Computed values

- low-density amorphous SiO2, reaction Si-O + HCl → Si-Cl + H-O of one molecule with one Si-O bond, lowest found in a search over such bonds: r2SCAN on r2SCAN+rVV10 geometries (remark: the same calculation in r2SCAN+rVV10 missed its lab check on reaction energies; the glass is a bond-switching model) reaction energy (from the free gas and the empty glass, negative if favourable) -0.05 eV
- dimerized Ge(100) slab (2×1 reconstruction, one terminal H per dimer atom), band of the symmetric C-H stretch of CH3 bonded to C (one mode per cell) at the reacting site after the step Ge-H* + Hf(NEtMe)4 → Ge-NEtMe* + HfH(NEtMe)3, 1.3 nm² cell: PBEsol (remark: not checked against measurements; the product may have lower forms) infrared intensity (per cell, field normal to the surface) 1.6 km/mol
- galena (PbS) [Fm-3m], Er substituting for Pb: r2SCAN+rVV10 with HSE06 band edges + a hydrogenic model with r2SCAN's band mass (remark: spin-orbit coupling matters here, and is left out; this method missed its lab check; 4f levels left out) transition level above valence band (+1/0) 0.80 eV, transition level below conduction band (+1/0) 0.00 eV
- orthorhombic NiSi [Pnma], MnP-type structure, axes b < a < c, in uniaxial strain normal to (001), lateral lattice held: r2SCAN distance between the Ni-Ni neighbours that the load stretches most (at 0% tensile strain) 2.686 Å, distance between the Ni-Ni neighbours that the load stretches most (at 1.2% tensile strain) 2.719 Å, distance between the Ni-Ni neighbours that the load stretches most (at 3% tensile strain) 2.765 Å, distance between the Ni-Ni neighbours that the load stretches most (at 6% tensile strain) 2.852 Å, distance between the Ni-Ni neighbours that the load stretches most (at 9% tensile strain) 2.958 Å
- HfOF2 in the amorphous phase, top Hf atom (originally bonded to 6 F) carrying 4 HCOO (the surface has 4 F fewer), 1.39 nm² cell: r2SCAN+rVV10 (remark: one site of one small amorphous model) Bader charge of the Hf atom 2.86 e, total Bader charge of the ligands -2.81 e, outward displacement of the Hf atom 0.70 Å, length of the Hf atom's shortest bond to the surface 2.01 Å, number of the Hf atom's remaining bonds to the surface 2
- the aqueous reaction H3PO4 + Sc(OH)2(NHScF2(H2O))(H2O) → ScF2(OP(O)(OH)2)(H2O) + Sc(OH)2(NH2)(H2O), undissociated molecules at 1 mol/L in pure water, no explicit solvent: LC-ωPBE-D3(BJ)/SMD//B3LYP-D4 (remark: checked against only a few measurements) Gibbs energy of reaction at 25 °C -95.5 kJ/mol
- a-Ga-Zn-O (cation ratio Ga:Zn = 5:1), O atom (bonded to 2 Ga; 3.14 Å from the defect) at an O vacancy holding one H (charge -1; as H on metal; the missing O was bonded to 3 Ga; nearest metals Ga at 1.6 Å, Ga at 1.7 Å, Ga at 2.1 Å, Ga at 3.2 Å and Ga at 3.6 Å): r2SCAN (remark: not checked against measurements; a learned potential made the glass; metals trap two of the electrons; without the cell's charged background, about 0.2 eV higher per unit of positive charge; with the core hole its sign may differ) initial-state O 1s binding-energy shift (relative to its element's mean in the defect-free film) -0.46 eV, initial-state O 1s binding-energy shift (relative to the same atom without the defect) 0.25 eV
- rutile (TiO2), Rh substituting for Ti, charge +1, spin 1, about Cs symmetry, nucleus: Ti with 6 O at 1.92 to 2.04 Å, 2.99 Å from the atom with the most spin, mean of 2 alike: HSE06 (remark: hardly checked against measurements for such a metal) isotropic ⁴⁷Ti hyperfine coupling a 0.52 MHz, axial ⁴⁷Ti hyperfine coupling b (A∥ = a + 2b) -0.15 MHz